| Compound | System | Method | Remark | min. nonbonded d(S···Cl), S in adsorbate, Cl in surface [Å] | Largest S-F bond length change upon adsorption [Å] |
|---|---|---|---|---|---|
| Si(100)-(2×1) with one Cl on each dimer atom and adsorbed SF₄ | non-dissociative adsorption, θ = 0.85 nm⁻² | r2SCAN+rVV10 | at best metastable, as a reacted form is lower in r2SCAN+rVV10 | 3.68 | 0.106 |